Computed values

1. Ti8C5 in R-3m, +1.5% biaxial strain in the (0001) plane: DFT (PBEsol) N(E) within ~0.4 eV of E_F 0.498 states/eV per atom, energy relative to the unstrained structure 6.911 meV/atom, average in-plane normal stress (+ tensile, − compressive) 6.061 GPa